Calculated properties

With PBE0-D3(BJ)/SMD//B3LYP-D4, we obtain for aqueous Si-O scission with the H3PO4/H3O⁺ pair as the etchant (Si(OSiH3)3-OH cluster for SiO2) (3 more waters included explicitly, 1 mol dm⁻³ etchant with its components already associated, proceeds associatively) (remark: this method missed its lab check) a largest free energy barrier at 25 °C measured from the reactants or any preceding minimum of 68.1 kJ/mol and a lg(k/s⁻¹) per bond from Eyring theory at 25 °C and c(preassociated etchant) = 1 mol/L of 0.9. Calculations on the reaction Ir(C2H4)2(acac)* → Ir(CH3C(O)CC(CH3)O)(C2H4)2* + H* on Ir(211) precovered with 2.2 B per nm² (1.82 nm² cell, acac: acetylacetonate) with RPBE//rev-vdW-DF2 (remark: it may split as it lands) yield a forward activation barrier from the adsorbed reactant of 0.81 eV. With DD-PBE0 on HSE06 geometries, we obtain for C on N's site next to Si on Al's site in wurtzite AlN in P63mc (charge +1, spin 1/2, about Cs symmetry, nucleus: Al with 4 N at 1.88 to 1.94 Å, 2.95 Å from the atom with the most spin) a Voronoi spin population of the atom of 0.000 electrons. With B3LYP-D4/C-PCM with no outer waters, we obtain for the aqueous species Sr(C4H4O6)(OH)(H2O)5⁻ (distorted pentagonal bipyramidal, singlet, ligand bound by 1 carboxyl O, protonated at alcohol O ×2; ligand, in any protonation state: L-tartrate) an oxygen–hydrogen bond length for the most positive hydrogen of 0.970 Å, a vibrational zero-point energy of 575.9 kJ/mol and a CN_Sr of 7. Calculations on a one-layer AlInSSe2 sheet isostructural with α-In2Se3, atomic layers Se-Al-S-In-Se counted from the bottom (AbBaC-stacked and polar, strained to the lattice of the polar form, which has its tetrahedral metal below) with r²SCAN (remark: not checked against measurements) yield an energy relative to the polar form of 2.30 meV per 5-atom cell. Calculations on thermal ALD of NiSi on Ni/Si-terminated NiSi(010) (axes b < a < c) from Ni(iPr-dad)2, then SiH2I2 (doses: 10 Pa for 2 s then 100 Pa for 10 s, with 5 s purges, iPr-dad: 1,4-diisopropyl-1,4-diazabutadiene) with a mean-field microkinetic model on r2SCAN+rVV10//rev-vdW-DF2 (worse than guessing on published processes) (remark: this model missed its lab check; growth from the precursor alone may be false; the model has no sink for the precursor's carbon, so any that stays limits growth; some by-products' volatility is assumed; saturation is unsure, as dense layers rebuild the surface; no growth of NiSi, with solid Si3N4 favoured; that may be false, as this functional puts deposition too far uphill) yield a net per-cycle Ni growth at 100 °C of 0.00 atoms/nm², a net per-cycle Si growth at 100 °C of 0.00 atoms/nm², a net per-cycle Ni growth at 300 °C of 0.00 atoms/nm², a net per-cycle Si growth at 300 °C of 0.0073 atoms/nm², a net per-cycle Ni growth at 400 °C of 0.016 atoms/nm² and a net per-cycle Si growth at 400 °C of 0.031 atoms/nm². Calculations on an O atom (bonded to 3 In; 2.98 Å from the defect) at interstitial H (charge -1; as H on metal; nearest metals In at 1.9 Å, In at 2.0 Å, In at 2.9 Å, Zn at 3.1 Å and Zn at 3.4 Å) in In-Zn-O in the amorphous phase (In:Zn at. ratio 5:1) with r²SCAN (remark: not checked against measurements; a learned potential made the glass; usually not the lowest form at this charge; without the cell's charged background, about 0.2 eV higher per unit of positive charge; with the core hole its sign may differ) yield an initial-state O 1s core-level binding energy shift relative to the O average in the defect-free film of 0.33 eV and an initial-state contribution to the O 1s binding energy shift, referenced to the same atom with no defect present of 0.05 eV. Calculations on a Pca2_1 Hf0.5Zr0.5O2(111) ferroelectric capacitor with Ir(111) electrodes under short-circuit boundary conditions (6 cation planes thick, ordered alloy, fcc Ir strained to fit the film, abrupt single-domain model, polarization counted from cubic fluorite, with 1/2 O added and 1/2 H added for each outermost cation at its top interface) with PBEsol on r2SCAN+rVV10 geometries (remark: not checked against measurements; such voltages were far off in lab checks, mostly with the wrong sign) yield a Vbi at D = 0 (top electron barrier minus bottom) of 0.38 V. Calculations on the reaction Ru(CH2CHCHCH2)(PhEt)* → Ru(CH2CHCHCH2)* + PhEt* on Ru(0001) precovered with 7.5 O per nm² (1.59 nm² cell, PhEt: ethylbenzene) with harmonic transition-state theory on RPBE//rev-vdW-DF2 (remark: an adsorbate's ring lies on the surface, and has nearly left its metal; an adsorbed state may be short-lived; the saddle is mainly another motion than the bond's breaking; may be too fast, as any rise to the separated fragments isn't counted; the reactant is unbound in this method, so this means little) yield a log10 of the forward rate coefficient in s⁻¹ at 200 °C of 12.1, a log10 of the forward rate coefficient in s⁻¹ at 300 °C of 12.3 and a log10 of the forward rate coefficient in s⁻¹ at 400 °C of 12.4. Calculations on Mg on Si's site next to Sn on Si's site in alpha-quartz SiO2 in P3221 (charge -1, spin 1/2, about C1 symmetry, nucleus: Si with 4 O at 1.60 to 1.63 Å, 3.37 Å from the atom with the most spin) with HSE06 (remark: HSE06, which gave the structure, may spread the hole too far; the isotropic part lacks core polarization) yield an eigenvalue of A(²⁹Si) closest to zero of 9.66 MHz, a ²⁹Si hyperfine parameter A2 (principal values ordered by magnitude) of 14.7 MHz and a ²⁹Si A-tensor eigenvalue of greatest magnitude of 15.3 MHz. With PBEsol ΔSCF on r2SCAN+rVV10 geometries, we obtain for a C atom (bonded to H, 2 C and Co; one of 5 alike) of intact adsorbed CoCp(CO)2 on pristine anatase TiO2(101) (adsorbate coverage of 0.86 per nm²) (remark: not checked against measurements) a core-level C 1s binding-energy shift (relative to C bonded to H, 2 C and Co in gaseous CoCp(CO)2) of -0.48 eV. Calculations on vacancy-mediated migration of Bi in trigonal W2C in P-31m, trigonal (W-site substitutional–vacancy pair, vacancy also on the W site) with optB86b-vdW on r2SCAN geometries (remark: not checked against measurements; activation energies built on it missed their lab check) yield an in-plane migration barrier, (001) plane of 4.27 eV, an upper bound on the migration barrier for three-dimensional diffusion of 4.89 eV and a highest saddle-point energy for solute jumps, relative to the most stable solute–vacancy pair of 4.23 eV. Calculations on an H atom (neighbours Zn at 1.76 Å (which has 3 O), In at 1.99 Å (5 O); nearest O at 2.75 and 2.79 Å) at an O vacancy holding two H (charge +2; as one H on metal and a hydroxyl; the missing O was bonded to 2 In, 1 Ga and 1 Zn; nearest metals Zn at 2.0 Å, In at 2.2 Å, In at 2.3 Å, Ga at 2.5 Å and In at 3.4 Å) in non-crystalline In–Ga–Zn oxide with [In]:[Ga]:[Zn] = 1:2:1 with HSE06 on r2SCAN geometries (remark: such values missed their lab check, which had only other elements; a learned potential made the glass; the sign means little, as η is near 1) yield a nuclear quadrupole coupling constant C_Q of ²H of 0.035 MHz and an EFG asymmetry parameter η of 0.99. Calculations on the band of the wag of GeH2 bonded to two Ge (mixed with the bend of SiH bonded to Ge and two Si; one mode per cell) at the reacting site after the step Ge2H6(g) → Ge2H5* + H* (at the two atoms of one dimer (bare Si and bare Ge)) on otherwise hydrogen-saturated 2×1 silicon (001) surface (simulation cell of 2.4 nm²) with r2SCAN+rVV10 (remark: the product may have lower forms) yield a portion of the band attributable to the stated motion of 59 %. Calculations on polar orthorhombic (Pca21) HfO2 with Y on 6.25% of the cation sites and compensating vacancies on 1.56% of the O sites ((001) film at -1% biaxial strain, one quasi-random Hf30Y2O63 cell, uniform polarization reversal with the polar and spacer layers swapping roles) with r2SCAN+rVV10 yield a volume per cation site at the transition state of 33.00 Å³ and a calculated band-gap energy (at the transition state) of 4.2 eV. Calculations on a substitutional Be atom complexed with a substitutional Si atom in diamond (C) (most favourable atomic arrangement for each defect charge) with DD-r2SCAN (remark: the pair may not be bound) yield a ΔV_rel (q = -2, EF = EV) of 12.6 Å³, a relaxation volume in charge state -2 with the Fermi level at the conduction band minimum of 10.9 Å³, a dΔE_f/dε for (001) in-plane biaxial strain (positive in tension), q = -2, εF = 0 at the VBM of -660 meV/%, a strain derivative of the defect formation energy for uniaxial stress along [110] (tensile strain positive), charge state -2, EF at the VBM, minimum over defect orientations of -335 meV/% and an upper limit over orientations of the formation energy vs. tensile strain slope, uniaxial stress along [110], charge -2, Fermi energy at the valence band edge of -318 meV/%. With HSE06 on r2SCAN geometries, we obtain for a Ga atom (bonded to 4 O; 3.38 Å from the defect) at an O vacancy (charge +2; the missing O was bonded to 3 Ga; nearest metals Ga at 1.4 Å, Ga at 2.2 Å, Ga at 2.4 Å, Ga at 3.4 Å and Ga at 3.5 Å) in In-Ga-O in the amorphous phase (In:Ga at. ratio 1:5) (remark: such values missed their lab check; a learned potential made the glass; the structure isn't a minimum in HSE06; includes a lasting rearrangement of the glass) a gallium-71 quadrupolar coupling C_Q of 15.9 MHz. Calculations on a Ge atom (bonded to 4 Cl) of intact adsorbed GeCl4 on bare TiN(100) surface (adsorbate coverage of 0.86 per nm²) with RPBE ΔSCF on r2SCAN+rVV10 geometries (remark: its lab check passed, but had no case like this; partly dissociated, with a bond stretched by over 18%; a 3p hole stands in for the 3d one) yield a Ge 3d5/2 core-level binding energy (CLBE, Fermi-level reference, aligned to one measured peak) of 30.78 eV. With ωB97M-V//ωB97X-D3(BJ), we obtain for the reactant complex of the gas-phase ligand exchange MoCp2Cl2 + Al(CH3)3 → Mo(CH3)Cp2Cl + Al(CH3)2Cl (S = 0) (remark: not checked against measurements; spin-contaminated) an enthalpy minus the summed enthalpies of the isolated reactants, all at 298 K of -89.7 kJ/mol. With DD-RSH-CAM, we obtain for a Sr dopant on a Zr site in tetragonal ZrSiO4 in I41/amd, tetragonal (remark: a charge may not be stable) an emission FWHM at 300 K for electron capture in charge state -1 of 0.85 eV. Calculations on Br_i migration in cubic OsAl in Pm-3m, cubic (HBr and H2 partial pressures of 1 bar each, dilute-solution approximation, compound formation neglected) with r2SCAN+rVV10 + harmonic transition-state theory on rescaled r2SCAN geometries and vibrations (remark: not checked against measurements; the small cell strains the interstitial, raising its energy; the small cell strains the saddle, raising its energy) yield a base-10 logarithm of the permeability in atoms per meter per second at 100 °C of -114.9, a base-10 logarithm of the permeability in atoms per meter per second at 400 °C of -56.1 and a base-10 logarithm of the permeability in atoms per meter per second at 800 °C of -28.8. Calculations on the reaction Si-O + HCl → Si-Cl + H-O of one molecule with one Si-O bond in amorphous phase of HfSiO4 (site selected for a low-lying product state, Si–O distance 1.6 Å, first shell of 4 O for the attacked Si and 2 Si for the leaving O, Si–O–Si = 130°) with r2SCAN on r2SCAN+rVV10 geometries (remark: the same calculation in r2SCAN+rVV10 missed its lab check on reaction energies; a learned potential made the glass; the search is unsure in glasses with a metal; the molecule splits at another bond first; the attacked bond doesn't fully break) yield a reaction energy relative to the gas-phase molecule and the pristine glass (negative = exothermic) of -0.30 eV. With RPBE on rescaled rev-vdW-DF2 geometries, we obtain for N absorbed interstitially just under the Si-terminated (112) surface of WSi2 (tetragonal) (adsorbate density 9.7 N nm⁻² (8/cell), lowest-energy position of the weakest-bound atom for depths from 2.15 to 4.3 Å, remaining adsorbates on the surface) (remark: the same calculation in rev-vdW-DF2 missed its lab check on pure metals; the layer reconstructs the surface, and other reconstructions may be lower; reference state: metastable, as a structure with one of the layer's atoms under the surface lies lower) a relative energy vs. surface N of 2.67 eV. With PBEsol + Landauer transport, we obtain for the Ag impurity in a Σ3 [1-10](112) symmetric tilt boundary of FCC Rh (replacing Rh, 5.65 solute atoms per nm²) (remark: the same calculation in r2SCAN missed its lab check on pure metals' clean boundaries; the solute changed the boundary's structure; may not be converged) an additional specific resistance due to the solute of 0.163 fΩ m², a RA product of 0.548 fΩ m², a 1 − T̄ (T̄ = mean electron transmission probability) of 55.7 % and a conductance per area from the Landauer formula of 1.016 ×10¹⁵ S/m².